Calculated properties

[self-consistent phonons (a learned potential corrected by r2SCAN, on DFT's structure as the potential relaxed it when warm)] SnZnRb2 [Cmcm, no. 63]: equilibrium volume at 300 K (SCPH, r2SCAN-corrected MLIP) = 40.73 Å³ per atom, degree of anharmonicity at 300 K (SCPH, machine-learned potential corrected to r2SCAN) = 0.28